formula  space group  functional  energy of formation [eV/atom]
GaAcGeO$_{5}$  Pbam, #55  r2SCAN  -2.53
AuLi$_{2}$Te$_{2}$  P$\bar{3}$m1, #164  r2SCAN+rVV10  -0.44
K$_{2}$Ge$_{2}$Se$_{5}$  C2/c, #15  r2SCAN+rVV10  -0.79
CuCsO  Cmcm, #63  r2SCAN  -1.07
CdSc$_{3}$C  Pm$\bar{3}$m, #221  PBEsol  -0.51
Cd$_{2}$Rh$_{3}$Ba  P6/mmm, #191  r2SCAN  -0.15
Li4ScF7  F-43m  r2SCAN  -3.52
HgBi$_{2}$O$_{4}$  C2/m, #12  r2SCAN+rVV10  -1.08
InNaSe$_{2}$  R$\bar{3}$m, #166  r2SCAN+rVV10  -1.01
Ca2CdAs2  Cmc21  r2SCAN  -1.12
trigonal CeHg3Se2F6  P-3m1  r2SCAN+D4  -2.14
HfAsI  Pmmn, #59  r2SCAN+D4  -0.99
RhYb$_{2}$H$_{6}$  Fm$\bar{3}$m, #225  r2SCAN  -0.63
lithium tetrasilicate (Li$_{2}$Si$_{4}$O$_{9}$)  P$\bar{1}$, #2  r2SCAN+rVV10  -2.89
Na6Te5  Imm2  r2SCAN  -0.83
Li2CaGeO4  I-42m  r2SCAN  -2.45
Lu3SiC  Pm-3m  r2SCAN  -0.60
Re$_{2}$Se$_{3}$S  P$\bar{1}$, #2  r2SCAN+rVV10  -0.50
Li2ZnMo2N4  R-3m  r2SCAN  -0.63
K2Ti2O5  C2/m  r2SCAN+rVV10  -2.95
AgLi$_{4}$I  R$\bar{3}$m, #166  optB86b-vdW  -0.44
Li2IrPd  R-3m  r2SCAN  -0.32
RbYTe2  P63/mmc  HSE06  -1.61
Be$_{4}$ReGe  F$\bar{4}$3m, #216  PBEsol  -0.04